With DFT-HSE06, we obtain for the hafnium ruthenium germanide HfRuGe in No. 189 a theoretical band gap of 0.00 eV. With DFT-r2SCAN, we obtain for the yttrium antimonide YSb in No. 123 a density of states within about 0.2 eV of the Fermi level of 0.612 states/eV per atom and a mean Fermi velocity of 3.826 10⁵ m/s.